1. LuRhGe (space group Pnma), r2SCAN structure, axes b < a < c: HSE06 + Boltzmann transport with a constant mean free path (remark: the same calculation in r2SCAN missed its lab check) ordinary weak-field Hall coefficient at 295 K (negative if electron-like) (field along a) 3.85 ×10⁻¹⁰ m³/C, ordinary weak-field Hall coefficient at 295 K (negative if electron-like) (field along b) 2.08 ×10⁻¹⁰ m³/C, ordinary weak-field Hall coefficient at 295 K (negative if electron-like) (field along c) -6.24 ×10⁻¹⁰ m³/C, ordinary weak-field Hall coefficient at 295 K (negative if electron-like) (averaged over directions) -0.104 ×10⁻¹⁰ m³/C
2. cubic BAs, substitutional Ni on the B site (Ni_B): r²SCAN unpaired electrons (charge +1) 0.0, unpaired electrons (charge 0) 1, unpaired electrons (charge -2) 1, local moment on the Ni atom (charge 0, in its PAW sphere) 0.52 μB, local moment on the Ni atom (charge -2, in its PAW sphere) 0.49 μB
3. reaction in water of the OH⁻ anion with the silicon nitride model compound Si(NH₂)₂(OH)-NH₂ to break the Si–N bond, 3 additional explicit water molecules, 1 M etchant, associative mechanism: DLPNO-CCSD(T)/CBS//B3LYP-D4 plus ωB97M-V/SMD solvation (remark: this method missed its lab check) Gibbs energy of the reactant complex relative to the separated reactants (25 °C) 6.2 kJ/mol, Gibbs energy of the first transition state relative to the separated reactants (Si-O forms and H transfer, 25 °C) 68.4 kJ/mol, Gibbs energy of the first intermediate relative to the separated reactants (adduct, 25 °C) 30.2 kJ/mol, Gibbs energy of the second transition state relative to the separated reactants (H transfer, 25 °C) 42.9 kJ/mol, Gibbs energy of the second intermediate relative to the separated reactants (adduct, 25 °C) 18.0 kJ/mol, Gibbs energy of the third transition state relative to the separated reactants (Si-N breaks, 25 °C) 20.4 kJ/mol
4. adsorbed Cl monomer on clean W₂N(001) in the tetragonal β-Mo₂N-type phase: r²SCAN+rVV10 (remark: not checked against measurements; the slab's magnetism may be an artefact; the surface is metastable, as it has a lower form) adsorption energy from the free atom (negative if bound) -4.463 eV
5. bare RuAl(110), Nb atom (bonded to 5 Cl, and to Al of the surface) of intact adsorbed NbCl5, coverage 1.00 per nm²: r²SCAN ΔSCF on r²SCAN+rVV10 geometries (remark: its lab check passed, but had no case like this; its calibration, in a metal, may not carry over; at best metastable, as a reacted form is lower; less sure for a transition metal in a compound) core-level Nb 3d5/2 binding energy (from the Fermi level, calibrated to one measured line) 204.74 eV
6. Zr3Al2 (space group P42/mnm), r2SCAN structure: PBEsol + Boltzmann transport with a constant mean free path (remark: not checked against measurements) transverse orbital magnetoresistance Δρ/ρ (averaged over three axes, with field times mean free path at 100 T nm) 3.9 %, transverse orbital magnetoresistance Δρ/ρ (averaged over three axes, with field times mean free path at 1000 T nm) 71 %, longitudinal orbital magnetoresistance Δρ/ρ (averaged over three axes, with field times mean free path at 100 T nm) 1.9 %, longitudinal orbital magnetoresistance Δρ/ρ (averaged over three axes, with field times mean free path at 1000 T nm) 24 %
7. substitutional In_Hf defect at the (010) 180° domain wall of Pca2_1 Hf₀.₅Zr₀.₅O₂, wall propagation by O passage through the cation plane, tetragonal mode flipped with zero polar-layer shift (local Pbca stacking), (001)-layered cations, defect charge -1, located at (0, 0, 0) of the nonpolar prototype cell, areal defect density 1/(53 Å²): PBEsol on r²SCAN+rVV10 geometries (remark: not checked against measurements; uncorrected for its images' field, which can attract the wall) barrier for the wall to step through the defect (easier direction) 0.836 eV, barrier for the wall to step through the defect (harder direction) 0.866 eV, highest overall climb for the wall to pass the defect (easier direction) 0.841 eV, highest overall climb for the wall to pass the defect (harder direction) 0.866 eV
8. amorphous indium gallium zinc oxide with an atomic ratio of In:Ga:Zn = 2:2:1, O atom (bonded to 2 In and 1 Ga at 1.86 to 2.20 Å), defect-free quenched configuration #7: LAK on r²SCAN geometries (remark: such values missed their lab check; a learned potential made the glass) quadrupole coupling C_Q of ¹⁷O 4.66 MHz
9. Si₀.₅Ge₀.₅(100)-(2×1) with one H per dimer atom, after F substitution of 4.9 H per nm², 1.23 nm² supercell: r²SCAN+rVV10 (remark: a rebuilt layer, which a real surface needn't reach; one random arrangement of the alloy) mean Bader charge (added F bonded to 1 Si) -0.87 e, mean F-Si bond length (added F bonded to 1 Si) 1.591 Å
10. the gas-phase reaction SiCl(CH3)3 + cyclo[OSiH2OSiH2] → Si(CH3)3(OSiH2OSiH2Cl), second reactant: a molecular model of a siloxane ring of two Si; surface modeled: silica: ωB97X-D3(BJ) Si-Cl distance (broken bond, in the product) 4.20 Å, Si-Cl Mayer bond order (broken bond, in the product) 0.00, Si-O distance (new bond in the product) 1.66 Å, Si-O Mayer bond order (new bond in the product) 1.03, Si-Cl distance (new bond in the product) 2.06 Å, Si-Cl Mayer bond order (new bond in the product) 1.11
11. α-cristobalite SiO₂(101) at a hydroxyl coverage of 4.9 nm⁻² (one OH per silanol Si), reaction O-H* + NbF5 → O-NbF4* + HF (first ligand exchange), cell area 1.63 nm²: transition-state theory on HSE06-D3(BJ)//r²SCAN+rVV10 (remark: r2SCAN+rVV10 missed its lab check on barriers; the products lie above the transition state) log10 of the rate of crossing the barrier in s⁻¹ (from the gas at 1 Torr, per free site, 300 °C) 4.2, log10 of the rate of crossing the barrier in s⁻¹ (from the gas at 1 Torr, per free site, 400 °C) 3.6, log10 of the rate constant of crossing the barrier in s⁻¹ (from the adsorbed state, 100 °C) 3.3, log10 of the rate constant of crossing the barrier in s⁻¹ (from the adsorbed state, 200 °C) 5.1, log10 of the rate constant of crossing the barrier in s⁻¹ (from the adsorbed state, 300 °C) 6.3, log10 of the rate constant of crossing the barrier in s⁻¹ (from the adsorbed state, 400 °C) 7.1
12. amorphous TiO₂ with 4.1 OH per 100 Å² of surface, reaction O-H* + HfCl4 → O-HfCl3* + HCl at a full inhibitor layer of pyridine (bound by pyridine + H* → C5H6N*; 1.4 per nm²), less one molecule per cell,, at a gas pressure of 10 Pa, in a 1.46 nm² simulation cell: transition-state theory on ωB97M-V//r²SCAN+rVV10 (remark: not checked against measurements; one patch of a glass that a learned potential made; with estimated vibrations) Arrhenius activation energy of the reaction from the adsorbed state (250 °C) 1.47 eV, log10 of the rate constant of the reaction from the adsorbed state in s⁻¹ (250 °C) -1.0, log10 of the reverse rate constant in s⁻¹ (250 °C) 10.3, Arrhenius activation energy of desorption of the gaseous product (250 °C) 0.34 eV, log10 of the rate constant of desorption of the gaseous product in s⁻¹ (250 °C) 12.5, log10 of the reaction probability per collision (250 °C) 0.0
13. gas-phase dissociative electron attachment e⁻ + InCpMe → InMe⁻ + Cp: ωB97M-V//ωB97X-D3(BJ) (remark: not checked against measurements) thermochemical threshold energy at 0 K 1.05 eV
14. amorphous In-Zn-O with In:Zn = 1:2, In atom (bonded to 6 O; to 5 O without the defect; 3.53 Å from the defect) at an O vacancy (charge +2; the missing O was bonded to 2 In and 2 Zn; nearest metals In at 2.2 Å, Zn at 2.3 Å, Zn at 2.4 Å, In at 2.6 Å and Zn at 3.4 Å): r²SCAN (remark: not checked against measurements; a learned potential made the glass; includes a lasting rearrangement of the glass; without the cell's charged background, about 0.2 eV higher per unit of positive charge; with the core hole its sign may differ) initial-state In 1s binding-energy shift (relative to its element's mean in the defect-free film) 0.39 eV, initial-state In 1s binding-energy shift (relative to the same atom without the defect) 0.20 eV
15. B2 NiAl (space group Pm3̄m, #221), substitutional Mn on the Al site (Mn_Al): GGA-PBEsol (remark: not checked against measurements) change in formation energy at a hydrostatic volume change of -1.5% -3 meV, change in formation energy at a hydrostatic volume change of +1.5% 2 meV, change in formation energy at -2% biaxial strain in the (001) plane -20 meV, change in formation energy at +2% biaxial strain in the (001) plane -9 meV, change in formation energy at -1% strain under uniaxial stress along [100] -1 meV, change in formation energy at +1% strain under uniaxial stress along [100] -1 meV
16. amorphous InGaZnO4 (cooled at 270 K/ps), In atom (bonded to 6 O; 2.71 Å from the defect) at interstitial H (charge -1; as a hydroxyl; nearest metals Zn at 2.2 Å, Zn at 2.3 Å, In at 2.5 Å, In at 2.6 Å and In at 2.7 Å): r²SCAN (remark: such values missed their lab check, which had only other elements; a learned potential made the glass; metals trap two of the electrons, and in HSE06 such forms are almost never as stable as charge +1; includes a lasting rearrangement of the glass) quadrupole coupling C_Q of ¹¹⁵In -147 MHz, field-gradient asymmetry η 0.80